crystal & symmetry & case & experiment & theory & remark & calculated energy gap [eV] \\
\hline
NaSH & #160 & - & - & PBE0@PBE & - & 5.17 \\
β-cristobalite SiO$_{2}$ & #122 & (001) biaxial strain, ε = -0.5% & unstrained SiO2 (phase not stated): band gap = 9.0 eV (indirect) & PBE & - & 5.74 \\
MoHfO$_{5}$ & #12 & uniaxial [100] strain of -2.4% & - & vdW-DF-cx & - & 2.03 \\
ZnCdO$_{2}$ & #156 & (0001) biaxial strain, ε = -1% & - & PBE & doubtful: the gap is so narrow that the bands may be crossed or inverted & 0.02 \\
PbSi$_{4}$C$_{3}$Ge$_{2}$ & #160 & - & - & LDA & - & 0.00 \\
21R-SiC & R3m & -1.6% biaxial strain in the (0001) plane & unstrained SiC (21R, R3m): band gap = 2.86 eV (exciton energy gap, at 4.2 or 6 K) & PBEsol+D3(BJ) & - & 1.64 \\
ZrBa$_{2}$GeO$_{6}$ & #139 & constrained to the Ba$_{2}$ZrPbO$_{6}$ lattice & - & PBEsol & - & 2.38 \\
TiHfO$_{4}$ & #115 & - & TiHfO4 (orthorhombic, Pbcn): optical gap = 3.42 eV (film, as deposited, indirect allowed transition, XPS Hf:Ti 0.48:0.52, optical absorption) & HSE03 & - & 3.64 \\